Simulation summary

| formula | theory | electric dipole moment [D] |
|---|---|---|
| gaseous Nb(SiHCl2)F4 | ωB97X-D3(BJ) | 0.94 |